First-principles data

1. Na in P63/mmc, r2SCAN structure: HSE06 + Boltzmann transport with a constant mean free path (remark: not checked against measurements) three-axis-averaged transverse orbital Δρ/ρ(0) at Bℓ = 100 T nm (ℓ the mean free path) 0.00 %, three-axis-averaged transverse orbital Δρ/ρ(0) at Bℓ = 1000 T nm (ℓ the mean free path) 0.00 %, longitudinal orbital magnetoresistance Δρ/ρ at Bℓ = 100 T nm, averaged over three axes 0.00 %, longitudinal orbital magnetoresistance Δρ/ρ at Bℓ = 1000 T nm, averaged over three axes 0.00 %
2. Nb(NtBu)(NEt2)3 adsorbed on hydroxylated α-Al2O3(0001), with 15.3 bridging OH per nm², coverage 0.73 per nm², intact: ωB97M-V//r2SCAN+rVV10 (remark: not checked against measurements) binding energy to the surface (negative if bound) -1.38 eV
3. the aqueous equilibrium [MoOF4(H2O)] ⇌ [MoOF4(OH)]⁻ + H⁺: LC-ωPBE-D3(BJ)/SMD//B3LYP-D4 with no outer waters and a literature proton hydration energy (remark: the same calculation in ωB97M-V/SMD missed its lab check; the method's mean absolute error on like measurements is 4.1 log units) acid dissociation constant (pKa) at 25 °C -1.1
4. charge-compensated Ga-doped tetragonal Hf0.5Zr0.5O2 (P42/nmc) with Ga on 6.25% of cation sites and vacancies on 1.56% of O sites, clamped to the polar phase's (111) plane at -3% biaxial strain, in its own lowest orientation, one quasi-random Hf15Zr15Ga2O63 cell: r2SCAN+rVV10 (remark: not checked against measurements; the tetragonal cell is distorted, and is tetragonal only on average) mean electronic dielectric constant 4.74
5. Lu5Ge3 in P63/mcm, r2SCAN structure: DFT (r2SCAN) resistivity–mean free path product for transport along a, constant-λ approximation 43.3 ×10⁻¹⁶ Ω m², ρλ along the c axis at constant λ 29.8 ×10⁻¹⁶ Ω m², ρλ product (constant mean free path, from the direction-averaged conductivity) 37.6 ×10⁻¹⁶ Ω m²
6. reaction BClBr2(g) + e⁻ → BClBr⁺(g) + Br(g) + 2e⁻: B2GP-PLYP-D3(BJ)//ωB97X-D3(BJ) (remark: not checked against measurements) thermochemical threshold at 0 K 11.38 eV
7. CH3CNCH3* → CH3NCCH2* + H* on Al/Sc-terminated Al3Sc(111): harmonic transition-state theory on RPBE//rev-vdW-DF2 decadic logarithm of the forward rate coefficient in s⁻¹ at 200 °C 3.3, decadic logarithm of the forward rate coefficient in s⁻¹ at 300 °C 5.0, decadic logarithm of the forward rate coefficient in s⁻¹ at 400 °C 6.1, log10 of the reverse reaction rate per site in s⁻¹ at unit coverages and 300 °C 5.9
8. gas-phase protolysis MoH2Cp2 + CH3OH → MoH(CH3O)Cp2 + H2: ωB97X-D3(BJ) length of the reacting Mo–H bond in the first reactant 1.67 Å, Mo-H Mayer BO (reacting bond, reactant 1) 0.84, net charge on the Mo atom in reactant 1 by Hirshfeld partitioning 0.35 e, length of the hydrogen–oxygen bond that reacts in the second reactant 0.96 Å, Mayer bond order (MBO) of the reactive H–O bond in the second reactant 0.98